compound & symmetry & case & functional & remark & result & lab value \\
\hline
Mo3Ni & Pm-3n & - & r2SCAN & - & B0 264 GPa & - \\
BaAl2Ti2O8 & P-3 & - & r2SCAN & - & largest principal value of the r2SCAN BTE lattice thermal conductivity tensor at room temperature 4.36 W/mK & - \\
K2PtAs & Cmcm & - & r2SCAN & - & maximum atomic magnetic moment μ_max 0.15 Bohr magnetons; magnetization 0.05 T; spin polarization ratio at the Fermi energy (absolute value) 42 % & - \\
CoPt3Bi8 & P2/m & - & r2SCAN & - & bulk resistivity at room temperature 20 uOhm cm & - \\
BiTa3O9 & P2_1/m & - & r2SCAN+rVV10 & - & B0 136 GPa & - \\
Sc2TiO5 & Cmc2_1 & - & HSE06 & - & magnetic moment 0.0 Bohr magnetons per atom & - \\
MnRh4 & I4/m & - & r2SCAN & - & calculated density 11.29 g/cm^3; decomposition energy (negative if stable) 13 meV/atom; atomisation energy per atom 5.17 eV/atom; density of states at the Fermi energy 1.15 per eV per atom & - \\
β′-MoO3 & - & - & r2SCAN+U & - & shear modulus 42 GPa; Young's modulus 89 GPa & - \\
La2ZrO5 & Pnma & - & DD-r2SCANH with spin-orbit coupling & - & difference between the lowest direct and fundamental band gaps (E_dir − Eg) in DD-r2SCANH 0.00 eV & - \\
Ti4InC2 & Cmcm & - & r2SCAN & the magnetic order is undecided & magnetic moment 0.0 Bohr magnetons per atom & - \\
La2InTe & Cmcm & - & Boltzmann equation in r2SCAN & without scattering by electrons; metallic, and in good metals electrons carry most of the heat; the lattice part leaves out scattering by electrons, so may be too high & ratio of largest to smallest principal lattice thermal conductivity at room temperature from the phonon Boltzmann equation at the r²SCAN level 2.93; minimum over directions of the r2SCAN lattice thermal conductivity (LTC) at room temperature 2.86 W/mK; BTE-calculated mean phonon thermal conductivity κph at room temperature using the r²SCAN functional 6.48 W/mK & - \\
Cd4BeIn2Te8 & I-4m2 & - & r2SCAN+rVV10 & - & magnetic moment 0.0 Bohr magnetons per atom & - \\
chalcopyrite MgSiP2 & I-42d & - & r2SCAN & - & lattice thermal conductivity along the a axis at room temperature from the Boltzmann transport equation with r2SCAN 26.62 W/mK; r2SCAN lattice thermal conductivity κL in the b direction at room temperature from the phonon Boltzmann equation 26.62 W/mK; lattice thermal conductivity κL in the c direction at room temperature from the phonon BTE with the r2SCAN functional 26.02 W/mK; thermal-conductivity-weighted median phonon mean free path at room temperature from r2SCAN BTE calculations 200.2 nm; Tr(κL)/3 of the isotopically pure material at room temperature (BTE, r2SCAN functional) 27.04 W/mK; four-phonon (4ph) share of scattering among the phonons responsible for heat transport at room temperature from the Peierls–Boltzmann equation in r2SCAN 6.5 % & - \\
Sc2OsRh & Fm-3m & - & r2SCAN & - & r.m.s. velocity on the Fermi surface 7.93 10⁵ m/s; plasma frequency along the a axis 6.87 eV; ωp,b 6.87 eV; plasma frequency along the c axis 6.87 eV & - \\
rhombohedral Al4C3 & - & - & PBE0 & - & theoretical lowest direct bandgap 3.59 eV; calculated density 2.99 g/cm^3; decomposition energy (negative if stable) -192 meV/atom & density = 2.95 g/cm³ (D71) \\
WMoC2 & Pmm2 & - & r2SCAN & - & magnetic moment 0.0 Bohr magnetons per atom & - \\
Zn2TaN3 & Cmc2_1 & temperature: 900, carriers: electrons, doping: 19 & r2SCAN & - & best-to-worst-axis S²σ ratio at 900 K from AMSET, at the electron concentration that maximizes the best-axis S²σ 9.7; peak n-type ZT at 900 K with an assumed lattice thermal conductivity 0.39; conduction-band deformation potential 1.1 eV; electronic dielectric constant supplied to AMSET 6.4; static dielectric constant used in AMSET 12.1; polar phonon effective energy ħω_eff 69 meV & - \\
Zr4GaN2 & Cmcm & - & r2SCAN & - & shear modulus 100 GPa; Young's modulus 253 GPa & - \\
Zr2InN & P63/mmc & (10-10) surface & r2SCAN & - & WF 3.7 eV & - \\
zinc-blende MgTe & - & temperature: 600, bands: hse06, carriers: electrons, doping: 19 & r2SCAN's bands fitted to HSE06's (with spin-orbit coupling) & - & bandgap of the input band structure (HSE06 with SOC) 2.99 eV & - \\
Mg2Cd2Te3Se & C2 & - & r2SCAN+rVV10 & - & theoretical lowest direct bandgap 1.94 eV & - \\
Cs2TeSe3 & P2_1/c & - & r2SCAN+rVV10 & - & lattice thermal conductivity along the a axis at room temperature from the Boltzmann transport equation with r2SCAN 0.28 W/mK; r2SCAN lattice thermal conductivity κL in the b direction at room temperature from the phonon Boltzmann equation 0.28 W/mK; lattice thermal conductivity κL in the c direction at room temperature from the phonon BTE with the r2SCAN functional 0.26 W/mK; thermal-conductivity-weighted median phonon mean free path at room temperature from r2SCAN BTE calculations 6.9 nm; Tr(κL)/3 of the isotopically pure material at room temperature (BTE, r2SCAN functional) 0.27 W/mK; four-phonon (4ph) share of scattering among the phonons responsible for heat transport at room temperature from the Peierls–Boltzmann equation in r2SCAN 19.4 % & - \\
BaAg2F4(112) slab & I4_1/a & - & r2SCAN & - & specific surface energy 0.4 J/m² & - \\
Li2PbGeS4 & I-42m & - & r2SCAN & - & magnetic moment 0.0 Bohr magnetons per atom & - \\